monoclinic C12H12S4 (space group P2_1/c), pressure: 1 GPa by r²SCAN+D3(BJ)-ATM -> calculated smallest direct gap 1.476 eV
monoclinic Mg2GaSbN4 (space group Pm) by HSE06 -> energy relative to the Pmn21 order 72.66 meV/atom
orthorhombic Pb3GeS2Se2 (space group Cmmm) by HSE06 -> onset of strong absorption (10 per μm) 1.625 eV, reflectance at 589 nm 49.44 %, refractive index at 589 nm 5.327, extinction coefficient at 589 nm 1.453, refractive index at 193 nm 0.784, extinction coefficient at 193 nm 1.733
monoclinic Na2Bi2O2SSe (space group Cm) by HSE06 (remark: doubtful: it includes the strain energy of another functional's geometry) -> energy relative to the P4mm order -2.491 meV/atom
Ge2PbS3 (space group P-3m1) by r2SCAN -> formation energy -0.29 eV per atom
triclinic Li2HPS4 (space group P1), uniaxial strain ∥ [100]: -1% by r²SCANh -> calculated smallest direct gap 3.677 eV
orthorhombic Y2ZnIn (space group Amm2) by BEEF-vdW -> volume 26.0 Å³ per atom
Ni5SnP (space group P4/mmm) by r2SCAN -> bulk modulus 194 GPa
tetragonal HgMg4S5 (space group I-4) by optB88-vdW -> mean electron effective mass 0.27 electron masses
orthorhombic Cd2Be3S3Se2 (space group Imm2) by PBEsol -> formation energy -0.74 eV per atom
C6H12Se2 (space group P-1) by optB88-vdW (remark: doubtful: it includes the strain energy of another functional's geometry) -> formation energy -0.07 eV per atom
orthorhombic ZrMo3S8 (space group Imm2), biaxially strained by -1% in the (010) plane by r²SCAN+D3(BJ) -> energy relative to the unstrained cell 3.202 meV/atom, mean in-plane stress, positive in tension -2.628 GPa
Co2GaGe (space group Fm-3m), on the lattice of Co2AlGe by WC -> net magnetic moment 0.29 μB per atom
monoclinic NiBiF5 (space group C2/c), AFM ↑↑↓↓ by BEEF-vdW -> largest spin moment on one atom 1.685 μB, energy relative to the parallel start -17.26 meV per Ni atom
orthorhombic Al4As3Sb (space group I2_12_12_1) by GFN1-xTB (tight binding) -> highest zone-centre vibration of the computed cell 403.7 cm⁻¹, energy relative to the P-4m2 order -6.951 meV/atom
orthorhombic YLu2Sc3Pd6 (space group Immm) by r²SCAN+SOC -> density of states within about 0.4 eV of the Fermi level 0.597 states/eV per atom